Simulation summary

SrMo5O8 (P21/c)
functional: HSE06
theoretical VBM–CBM gap: 0.7 eV

Ba2MnTaO6 (I4/mmm)
functional: r2SCAN+U
largest local moment: 3.34 μB
magnetization: 0.00 T
energy of the lowest non-ferromagnetic order relative to the ferromagnetic state: -9 meV per magnetic atom

CaHgO2 (Cmcm)
functional: r2SCAN0
theoretical direct band gap: 4.84 eV
mass per unit volume: 5.46 g/cm3
energy above the convex hull of competing phases: 63 meV atom⁻¹

CrB4O6N (P63mc)
functional: r2SCAN+U
G: 184 GPa
modulus of elasticity in tension: 451 GPa

tristrontium tellurate (Sr3TeO6) (I41/a), temperature: 300
functional: Boltzmann equation in r2SCAN
orientation-averaged phonon thermal conductivity at 300 K from r²SCAN Boltzmann transport calculations: 0.76 W/mK
smallest principal value of the lattice thermal conductivity tensor at 300 K from the Boltzmann transport equation with r²SCAN: 0.66 W/mK
ratio of κL in the most conductive direction to that in the least conductive at 300 K (Boltzmann transport, r²SCAN): 1.23
r2SCAN average phonon linewidth-to-frequency ratio at 300 K: 6.8 %
r2SCAN coherence fraction κC/(κP + κC) at 300 K: 71 %

CaHgTi2O6 (I-42m)
functional: G0W0 with the Bethe-Salpeter equation (from r2SCAN)
G0W0-BSE energy of the first direct exciton: 2.63 eV
theoretical exciton binding energy included in the optical gap: 0.16 eV

LiCu3HfTiO6 (C2)
functional: r2SCAN+U
net magnetic moment μ: 0.0 μB per atom

Nb5TcNi2B6 (1 1 2) surface (Cm), no spin
functional: r2SCAN
γ_surf: 3.4 J m-2

Zn8(NH2)8ClF7 (P1)
functional: DD-RSH-CAM with spin-orbit coupling
theoretical VBM–CBM gap: 7.7 eV

lead aluminate (PbAl2O4) (Ama2), temperature: 300
functional: Boltzmann equation in PET-MAD, on a structure that the potential relaxed and DFT didn't
mean phonon thermal conductivity κph at 300 K from the Peierls-Boltzmann equation with a learned interatomic potential: 2.58 W/mK
maximum directional lattice thermal conductivity κ_lat at T = 300 K (BTE with MLIP force constants): 3.34 W/mK
min. principal κL (300 K, BTE, MLIP): 2.16 W/mK
max/min LTC anisotropy at 300 K (MLIP-BTE): 1.55
mean lattice contribution to the thermal conductivity at 300 K with all elements monoisotopic (Boltzmann equation, machine-learnt potential): 2.59 W/mK
phonon ⟨Γ/ω⟩ at 300 K (MLIP, BTE): 2.75 %

KNaSb2Se2S2 (P1)
functional: HSE06
theoretical VBM–CBM gap: 1.5 eV

WRe8C (P3m1)
functional: r2SCAN
mass per unit volume: 20.13 g/cm3
cohesive energy: 7.58 eV per atom
density of states at the Fermi energy: 0.615 per eV per atom

ScAuSi (2 1 1) surface (F-43m)
functional: r2SCAN
γ_surf: 1.1 J m-2

LiLu2AgMg8S12 (F222)
functional: r2SCAN
heat of formation: -1.7 eV per atom

Ag2BeGeS4 (I-4)
functional: r2SCAN, without spin-orbit coupling, over all directions
conduction-band effective mass: 0.26 mₑ

Ca2LaNdO4 (Imma)
functional: r2SCAN
heat of formation: -3.0 eV per atom

Be5Te4S (I-4), carriers: holes
functional: a model fitted to full electron-phonon transport (PBEsol, on bands fitted to HSE06's, with spin-orbit coupling)
peak directionally averaged thermoelectric power factor for holes, predicted by a model fit to full matrix elements: 16 μW/(cm K²)

Cu3Au-type Zr3In
functional: r2SCAN with the coupling to phonons
electronic heat capacity coefficient γel (r2SCAN functional): 8.93 mJ/(mol K²)

Pd3Au2Cd (C2/m)
functional: phonons alone in r2SCAN, at 300 K
mean free path of conduction electrons at 300 K with the r2SCAN meta-GGA: 44.8 nm

LiGaGe2N4 (I-4), temperature: 300
functional: r2SCAN
c-axis κ_lat at 300 K from first-principles Boltzmann transport (r²SCAN): 83.35 W/mK
lattice thermal conductivity enhancement on isotopic purification at 300 K (r2SCAN): 13.3 %

Cu2HgGeSeS3 (Cm)
functional: r2SCAN
net magnetic moment μ: 0.0 μB per atom

Bi4Au2O9 (P-421c)
functional: r2SCAN with the gap of HSE06, with independent particles
imaginary part of the film's refractive index at 633 nm: 0.00
Re(ñ) of the film at 633 nm: 2.51

AgMn4O8 (Cm)
functional: r2SCAN
cell volume per atom: 10 Å^3/atom

BaCu2O2 (I41/amd), temperature: 300, bands: hse06, carriers: holes, doping: 19
functional: AMSET without the carriers' screening of phonons (r2SCAN's bands fitted to HSE06's, with spin-orbit coupling)
p-type Seebeck coefficient S (10¹⁹ cm⁻³, 300 K, AMSET): 358 μV/K
maximum p-type power factor at 300 K from AMSET: 1.1 μW/(cm K²)
maximum p-type power factor along the best axis at 300 K from AMSET: 2.5 μW/(cm K²)
p-type power factor anisotropy at 300 K (AMSET, best-axis peak over worst-axis value at the same doping): 5.6
maximum p-type thermoelectric figure of merit at 300 K (assumed κL): 0.03

Sb2TeS2 (Pm)
functional: r2SCAN+rVV10
net magnetic moment μ: 0.0 μB per atom

V2MoO8 (Cmm2)
functional: HSE06, on the structure from r2SCAN+rVV10, of the electrons alone, at long wavelengths
optical birefringence from the HSE06 hybrid functional: 0.570
index of refraction calculated with HSE06: 2.284

RbAg3Au2 (Cmcm)
functional: r2SCAN
heat of formation: -0.1 eV per atom

ScRu2Ge2 (I4/mmm), element: Sc
functional: r2SCAN, harmonic
single-axis r.m.s. atomic displacement √⟨u²⟩ of Sc at T = 298 K (r2SCAN meta-GGA): 0.133 Å

SnGe3Se4 (R3)
functional: B3LYP
theoretical VBM–CBM gap: 2.1 eV

CdZn3(CN2)4 (I-42m)
functional: an optimally tuned hybrid with spin-orbit coupling
theoretical VBM–CBM gap: 5.1 eV

Be2PoTe (I-42d)
functional: HSE06
cell volume per atom: 24 Å^3/atom

Ni2Be2P (P3m1)
functional: phonons alone in r2SCAN, at 300 K
mean free path of conduction electrons at 300 K with the r2SCAN meta-GGA: 10.4 nm